{"formula": "amorphous InGaZnO4", "case": "O atom (neighbours Ga at 1.96 Å (which has 3 O), Ga at 2.00 Å (5 O), Zn at 2.04 Å (4 O), In at 2.30 Å (5 O); 2.87 Å from the defect) at an O vacancy (charge +1; the missing O was bonded to 1 In, 2 Ga and 1 Zn; nearest metals Ga at 2.0 Å, In at 2.4 Å, Ga at 2.5 Å, Ga at 2.8 Å and Zn at 2.9 Å)", "xc": "LAK on r2SCAN geometries", "remark": "a learned potential made the glass; it may ionize in a larger cell; this form is never the stable one in HSE06", "local s spin magnetization inside the PAW sphere [electrons]": 0.010, "p-electron spin moment of the atom within its PAW sphere [electrons]": 0.052}